Simulation summary

compound; symmetry; method; result
PuPdSr2O6; R-3, #148; r2SCAN; "magnitude of the Pd spin magnetic moment with spin-orbit coupling 0.19 μB; magnitude of the Pu spin magnetic moment with spin-orbit coupling 3.14 μB; net spin magnetisation including spin-orbit coupling 3.82 μB per formula unit"
PuSc2FeO8; Cmmm, #65; r²SCAN+U; "magnitude of the Fe spin magnetic moment with spin-orbit coupling 3.93 μB; magnitude of the Pu spin magnetic moment with spin-orbit coupling 1.11 μB"
NpHI2; Cm; r²SCAN+rVV10; magnitude of the Np spin magnetic moment with spin-orbit coupling 3.26 μB
V4SbTe8; F-43m, #216; r²SCAN+rVV10; "magnitude of the V spin magnetic moment with spin-orbit coupling 2.06 μB; magnitude of the Te spin magnetic moment with spin-orbit coupling 0.13 μB; net spin magnetisation including spin-orbit coupling 8.08 μB per formula unit"